cyclo[CH2CHCHCHCHCH] adsorbed on Mo(111) by RPBE//rev-vdW-DF2 (remark: the same calculation in rev-vdW-DF2 missed its lab check) -> formation energy relative to CH4(g) and H2(g) 6.60 eV
adsorbed CHC on Al3Sc(111) (mixed Al/Sc termination, N precoverage 13.8 nm⁻²), 1.16 nm² cell by r²SCAN+rVV10//rev-vdW-DF2 (remark: the same calculation in rev-vdW-DF2 missed its lab check on clean surfaces; the surface itself rearranges; the layer rearranges into a lower form than its reference; the layer is metastable) -> formation energy relative to CH4(g) and H2(g) 3.09 eV, change in adsorption energy relative to the clean surface (positive = weaker binding) -0.05 eV
interstitial O in non-crystalline Ga-Zn oxide of metal ratio Ga:Zn = 1:1, at a site where it rests at charge 0 as a peroxide ion, with O bonded to Zn at 2.10 Å, Ga at 2.25 Å, Ga at 2.27 Å, Zn at 2.34 Å, and O bonded to Zn at 1.98 Å, Zn at 2.06 Å, Zn at 2.06 Å, Fermi level at the conduction band minimum, against ½O2 by HSE06 (relaxed in HSE06) (remark: a learned potential made the glass; not checked against measurements, and a related check on crystals missed; one site in one model) -> defect formation energy, q = 0 1.24 eV, defect formation energy, q = -2 -1.78 eV
H* on Rh(111) at an acac* precoverage of 1.3 nm⁻², 1.57 nm² cell, acac: acetylacetonate by r²SCAN+rVV10//rev-vdW-DF2 (remark: the same calculation in rev-vdW-DF2 missed its lab check on clean surfaces; the slab's lower magnetic state isn't used) -> ΔE_form, H2(g) reference -0.62 eV
OSiO adsorbate on Ru(10-15) by rev-vdW-DF2 (remark: this method missed its lab check) -> formation energy taking H2O(g), SiH4(g) and H2(g) as reference states -3.34 eV
CH3O/TiN(100) with mixed N/Ti termination by r²SCAN+rVV10//rev-vdW-DF2 (remark: the same calculation in rev-vdW-DF2 missed its lab check) -> formation energy taking CH4(g), H2O(g) and H2(g) as reference states -0.11 eV
interstitial Cl in non-crystalline In-Ga oxide of metal ratio In:Ga = 1:5, at a site where it rests at charge -1 as a chloride ion, with Cl bonded to Ga at 2.51 Å, In at 2.64 Å, Fermi level at the conduction band minimum, against ½Cl2 by DFT (r2SCAN) (remark: a learned potential made the glass; not checked against measurements; one site in one model) -> defect formation energy, q = -1 -0.70 eV
interstitial Cl in non-crystalline Ga-Zn oxide of metal ratio Ga:Zn = 5:1, at a site where it rests at charge -1 as a chloride ion, with Cl bonded to Ga at 2.30 Å, Zn at 2.33 Å, Zn at 2.81 Å, Fermi level at the conduction band minimum, against ½Cl2 by DD-PBE0 (remark: a learned potential made the glass; not checked against measurements; one site in one model; includes a lasting rearrangement of the glass) -> defect formation energy, q = -1 -1.49 eV
SiH2CH3 adsorbed on Si-terminated CoSi2(111) by r²SCAN+rVV10//rev-vdW-DF2 (remark: the same calculation in rev-vdW-DF2 missed its lab check) -> formation energy taking CH4(g), SiH4(g) and H2(g) as reference states -0.75 eV
CH3CCHC(CH3)O/RhAl(110) with mixed Al/Rh termination by optB88-vdW//rev-vdW-DF2 (remark: the same calculation in rev-vdW-DF2 missed its lab check) -> formation energy taking CH4(g), H2O(g) and H2(g) as reference states 4.40 eV
CN adsorbed on Co(0001) by rev-vdW-DF2 (remark: this method missed its lab check) -> formation energy taking CH4(g), NH3(g) and H2(g) as reference states 1.88 eV
adsorbed SiHI2 on the Si termination of C49-TiSi2(021) (indexed with a < c < b) by RPBE//rev-vdW-DF2 (remark: the same calculation in rev-vdW-DF2 missed its lab check; the surface itself rearranges; some starts fell apart, so it may be short-lived) -> formation energy taking HI(g), SiH4(g) and H2(g) as reference states -1.15 eV
N occupying the oxygen site in underdense a-InGaZnO4 (ρ = 5.24 g cm⁻³), at an O site originally bonded to Zn at 1.99 Å, Zn at 2.00 Å, In at 2.05 Å, In at 2.16 Å, Fermi level at the conduction band minimum, against ½N2 and ½O2 by DD-PBE0 (remark: a learned potential made the glass; not checked against measurements, and a related check on crystals missed; one site in one model) -> defect formation energy, q = +1 6.20 eV, defect formation energy, q = -1 3.31 eV
Cl on O's site in amorphous In-Ga oxide (In:Ga = 3:1), at an O site originally bonded to Ga at 1.84 Å, Ga at 1.88 Å, In at 2.18 Å, Fermi level at the conduction band minimum, against ½Cl2 and ½O2 by DD-PBE0 (remark: a learned potential made the glass; not checked against measurements; one site in one model; the ion has left its site, so it's more like an interstitial near a neutral vacancy) -> defect formation energy, q = -1 3.42 eV
N(CH3)2 adsorbed on Si-terminated hexagonal MoSi2(10-11) by RPBE//rev-vdW-DF2 (remark: the same calculation in rev-vdW-DF2 missed its lab check) -> formation energy taking CH4(g), NH3(g) and H2(g) as reference states 1.94 eV
N-doped amorphous In-Zn-O (one N_O, In:Zn = 1:1), at an O site originally bonded to Zn at 1.86 Å, Zn at 1.88 Å, In at 2.07 Å, Fermi level at the conduction band minimum, against ½N2 and ½O2 by DD-PBE0 (remark: a learned potential made the glass; not checked against measurements, and a related check on crystals missed; a single hole may be bound too weakly; one site in one model) -> defect formation energy, q = 0 4.33 eV
CHCHCHC adsorbed on Ni(111) by RPBE//rev-vdW-DF2 (remark: the same calculation in rev-vdW-DF2 missed its lab check) -> formation energy relative to CH4(g) and H2(g) 5.91 eV
self-trapped holes (a peroxide at charge +2) in amorphous In-Zn oxide (In:Zn = 2:1), on atoms within a few Å of an O site at the top of the valence band, originally bonded to Zn at 1.89 Å, In at 2.05 Å, Zn at 2.10 Å, In at 2.19 Å, Fermi level at the conduction band minimum, against the perfect film by HSE06 (relaxed in HSE06) (remark: a learned potential made the glass; not checked against measurements, and a related check on crystals missed; one site in one model; includes a lasting rearrangement of the glass) -> defect formation energy, q = +2 2.39 eV
CH3N(C)CH2 adsorbed on Ni-terminated δ-Ni2Si(100) (axes b < a < c) by optB88-vdW//rev-vdW-DF2 (remark: the same calculation in rev-vdW-DF2 missed its lab check) -> formation energy taking CH4(g), NH3(g) and H2(g) as reference states 3.88 eV
acac adsorbed on Al/Ni-terminated NiAl(110), acac: acetylacetonate by rev-vdW-DF2 (remark: this method missed its lab check) -> formation energy taking CH4(g), H2O(g) and H2(g) as reference states 4.01 eV
OH on O-precovered Ir(111) (5.8 O/nm²), 1.03 nm² cell by optB88-vdW//rev-vdW-DF2 (remark: the same calculation in rev-vdW-DF2 missed its lab check on clean surfaces) -> formation energy relative to H2O(g) and H2(g) 0.13 eV, change in adsorption energy relative to the clean surface (positive = weaker binding) -0.05 eV
Cu(C2H5) adsorbed on Al-terminated θ-CuAl2(001) by RPBE//rev-vdW-DF2 (remark: the same calculation in rev-vdW-DF2 missed its lab check) -> formation energy relative to Cu(s), CH4(g) and H2(g) 1.70 eV
interstitial H atom close to the interface of HfO2/SiO2 with Si0.75Ge0.25(001) pseudomorphically strained to Si, 0.7 Å into the amorphous SiO2 from interface 4, the lower (001) face of Si0.75Ge0.25 against SiO2, bonded to 1 O at charge +1, bonded to 1 Si at charge -1, Fermi level at the VBM of Si0.75Ge0.25, against H2 molecules by hybrid DFT (HSE06) (remark: one site in one model; not converged with the cell's size; its depth differs with its charge; not checked against measurements) -> formation energy (q = -1) 0.52 eV
water interstitial (H2O or 2 OH) in amorphous In-Ga-Zn oxide of atomic ratio In:Ga:Zn = 5:1:6, at a site beside a void where it rests at charge 0 as two hydroxyls, with O bonded to In at 2.16 Å, In at 2.23 Å, Zn at 2.42 Å, and O bonded to In at 2.17 Å, Zn at 2.19 Å, In at 2.25 Å, Fermi level at the conduction band minimum, against water vapour by DD-PBE0 (remark: a learned potential made the glass; not checked against measurements, and a related check on crystals missed; without dispersion; one site in one model) -> defect formation energy, q = 0 -0.78 eV